Computed values

Calculations on AuCd-type MoPt with LAK (remark: not checked against measurements) yield a Fermi surface area summed over both spins of 28.7 Å⁻², a mean Fermi velocity of 6.06 ×10⁵ m/s and a density of states at the Fermi level of 0.524 states/(eV atom).
Calculations on cubic ZrP with r2SCAN+SOC (remark: not checked against measurements) yield a Fermi surface area summed over both spins of 32.1 Å⁻², a mean Fermi velocity of 8.67 ×10⁵ m/s and a density of states at the Fermi level of 0.455 states/(eV atom).
With r2SCAN+SOC, we obtain for D022-TiGa3 (remark: not checked against measurements) a Fermi surface area summed over both spins of 21.4 Å⁻², a mean Fermi velocity of 6.80 ×10⁵ m/s and a density of states at the Fermi level of 0.325 states/(eV atom).
Calculations on CrB-type HfAl (Cmcm) with TASK (remark: not checked against measurements) yield a Fermi surface area summed over both spins of 24.2 Å⁻², a mean Fermi velocity of 6.62 ×10⁵ m/s and a density of states at the Fermi level of 0.461 states/(eV atom).
With r²SCAN, we obtain for bcc Nb (remark: not checked against measurements) a Fermi surface area summed over both spins of 77.2 Å⁻², a mean Fermi velocity of 6.95 ×10⁵ m/s and a density of states at the Fermi level of 1.40 states/(eV atom).
With TASK, we obtain for B20 CoSi (remark: not checked against measurements) a Fermi surface area summed over both spins of 2.68 Å⁻², a mean Fermi velocity of 1.90 ×10⁵ m/s and a density of states at the Fermi level of 0.133 states/(eV atom).
Calculations on B20 PtAl (P213) with RPBE (remark: not checked against measurements) yield a Fermi surface area summed over both spins of 9.26 Å⁻², a mean Fermi velocity of 5.79 ×10⁵ m/s and a density of states at the Fermi level of 0.183 states/(eV atom).
Calculations on Ir1 Li1 (P-6m2) with RPBE (remark: not checked against measurements) yield a Fermi surface area summed over both spins of 37.3 Å⁻², a mean Fermi velocity of 7.87 ×10⁵ m/s and a density of states at the Fermi level of 0.635 states/(eV atom).
With LAK, we obtain for L12 Zr3Al (remark: not checked against measurements) a Fermi surface area summed over both spins of 21.2 Å⁻², a mean Fermi velocity of 4.05 ×10⁵ m/s and a density of states at the Fermi level of 0.701 states/(eV atom).
With HSE06, we obtain for CrB-type ScSi (remark: not checked against measurements) a Fermi surface area summed over both spins of 20.6 Å⁻², a mean Fermi velocity of 5.93 ×10⁵ m/s and a density of states at the Fermi level of 0.410 states/(eV atom).
With TASK, we obtain for Ca1 Cu2 Ge2 (I4/mmm) (remark: not checked against measurements) a Fermi surface area summed over both spins of 24.1 Å⁻², a mean Fermi velocity of 9.56 ×10⁵ m/s and a density of states at the Fermi level of 0.275 states/(eV atom).
With r²SCAN, we obtain for Ge2 Lu1 Ni2 (I4/mmm) (remark: not checked against measurements) a Fermi surface area summed over both spins of 28.6 Å⁻², a mean Fermi velocity of 5.54 ×10⁵ m/s and a density of states at the Fermi level of 0.604 states/(eV atom).
Calculations on Cu2 Hf1 In1 (Fm-3m) with r2SCAN+SOC (remark: not checked against measurements) yield a Fermi surface area summed over both spins of 24.3 Å⁻², a mean Fermi velocity of 7.94 ×10⁵ m/s and a density of states at the Fermi level of 0.303 states/(eV atom).
Calculations on hcp Re with LAK (remark: not checked against measurements; the lattice has imaginary phonons at 295 K in one or more functionals) yield a Fermi surface area summed over both spins of 47.6 Å⁻², a mean Fermi velocity of 7.08 ×10⁵ m/s and a density of states at the Fermi level of 0.671 states/(eV atom).
Calculations on B2 PdBe (Pm-3m) with TASK (remark: not checked against measurements; the lattice has imaginary phonons at 295 K in one or more functionals) yield a Fermi surface area summed over both spins of 40.0 Å⁻², a mean Fermi velocity of 9.38 ×10⁵ m/s and a density of states at the Fermi level of 0.444 states/(eV atom).
With TASK, we obtain for B2 NiAl (remark: not checked against measurements) a Fermi surface area summed over both spins of 41.7 Å⁻², a mean Fermi velocity of 8.38 ×10⁵ m/s and a density of states at the Fermi level of 0.370 states/(eV atom).
With r2SCAN+SOC, we obtain for Heusler LiIrGa2 (remark: not checked against measurements) a Fermi surface area summed over both spins of 35.2 Å⁻², a mean Fermi velocity of 8.99 ×10⁵ m/s and a density of states at the Fermi level of 0.361 states/(eV atom).
With r²SCAN, we obtain for Li2PdAl (F-43m) (remark: not checked against measurements) a Fermi surface area summed over both spins of 37.0 Å⁻², a mean Fermi velocity of 9.78 ×10⁵ m/s and a density of states at the Fermi level of 0.348 states/(eV atom).
With RPBE, we obtain for Lu1 Os2 Si2 (I4/mmm) (remark: not checked against measurements) a Fermi surface area summed over both spins of 25.8 Å⁻², a mean Fermi velocity of 5.11 ×10⁵ m/s and a density of states at the Fermi level of 0.564 states/(eV atom).
With r2SCAN+SOC, we obtain for 211 MAX phase V2AlC (remark: not checked against measurements) a Fermi surface area summed over both spins of 26.3 Å⁻², a mean Fermi velocity of 3.95 ×10⁵ m/s and a density of states at the Fermi level of 0.627 states/(eV atom).
With PBEsol, we obtain for CaCu5-type LaCu5 (P6/mmm) (remark: not checked against measurements) a Fermi surface area summed over both spins of 30.0 Å⁻², a mean Fermi velocity of 5.16 ×10⁵ m/s and a density of states at the Fermi level of 0.628 states/(eV atom).
Calculations on C15 Al2Sc (Fd-3m) with TASK (remark: not checked against measurements) yield a Fermi surface area summed over both spins of 21.4 Å⁻², a mean Fermi velocity of 5.33 ×10⁵ m/s and a density of states at the Fermi level of 0.502 states/(eV atom).
Calculations on cubic SnP with r²SCAN (remark: not checked against measurements) yield a Fermi surface area summed over both spins of 33.3 Å⁻², a mean Fermi velocity of 14.6 ×10⁵ m/s and a density of states at the Fermi level of 0.305 states/(eV atom).
With LAK, we obtain for SrNi2Ge (P63/mmc) (remark: not checked against measurements) a Fermi surface area summed over both spins of 28.1 Å⁻², a mean Fermi velocity of 6.24 ×10⁵ m/s and a density of states at the Fermi level of 0.548 states/(eV atom).
With r2SCAN+SOC, we obtain for rocksalt LuS (remark: not checked against measurements) a Fermi surface area summed over both spins of 32.2 Å⁻², a mean Fermi velocity of 10.4 ×10⁵ m/s and a density of states at the Fermi level of 0.406 states/(eV atom).
With r²SCAN, we obtain for Al2 Pd1 (Fm-3m) (remark: not checked against measurements) a Fermi surface area summed over both spins of 38.9 Å⁻², a mean Fermi velocity of 11.7 ×10⁵ m/s and a density of states at the Fermi level of 0.367 states/(eV atom).
Calculations on Cu1 In1 Pt2 (P4/mmm) with r2SCAN (VASP) (remark: not checked against measurements) yield a Fermi surface area summed over both spins of 19.3 Å⁻², a mean Fermi velocity of 8.22 ×10⁵ m/s and a density of states at the Fermi level of 0.246 states/(eV atom).
With r2SCAN+SOC, we obtain for Zr2Ni2Sn (P4/mbm) (remark: not checked against measurements; the lattice has imaginary phonons at 295 K in one or more functionals) a Fermi surface area summed over both spins of 18.3 Å⁻², a mean Fermi velocity of 4.59 ×10⁵ m/s and a density of states at the Fermi level of 0.453 states/(eV atom).
Calculations on Ga1 Li2 Pd1 (F-43m) with LAK (remark: not checked against measurements) yield a Fermi surface area summed over both spins of 37.4 Å⁻², a mean Fermi velocity of 9.95 ×10⁵ m/s and a density of states at the Fermi level of 0.338 states/(eV atom).
Calculations on B2 Ir3 Lu1 (P6/mmm) with r2SCAN+SOC (remark: not checked against measurements; the lattice has imaginary phonons at 295 K in one or more functionals) yield a Fermi surface area summed over both spins of 18.4 Å⁻², a mean Fermi velocity of 5.60 ×10⁵ m/s and a density of states at the Fermi level of 0.312 states/(eV atom).
Calculations on B2 AuZn with PBEsol (remark: not checked against measurements; the lattice has imaginary phonons at 295 K in one or more functionals) yield a Fermi surface area summed over both spins of 37.5 Å⁻², a mean Fermi velocity of 15.0 ×10⁵ m/s and a density of states at the Fermi level of 0.238 states/(eV atom).
With TASK, we obtain for Ni4 Si1 Y1 (Cmmm) (a < b setting) (remark: not checked against measurements) a Fermi surface area summed over both spins of 27.2 Å⁻², a mean Fermi velocity of 4.70 ×10⁵ m/s and a density of states at the Fermi level of 0.546 states/(eV atom).